When Pt3FePdNi3 (P4mm, #99) is calculated with DFT (PBEsol), the D_calc is 14.84 g/cm³, the avg. NN distance rNN is 2.568 Å, the unit-cell edge length a is 2.673 Å, the unit cell dimension c is 14.46 Å and the Pt-site bond length averaged over the 12 nearest neighbours is 2.652 Å. Experiment gives FeSi (P213) a density of 6.17 g/cm³. We ran DFT (PBEsol) on FeSi (iron monosilicide) (F-43m, #216) and found that its D_calc is 4.199 g/cm³, its avg. NN distance rNN is 2.209 Å, its unit-cell edge length a is 5.101 Å and its shortest interatomic distance involving Fe is 2.209 Å.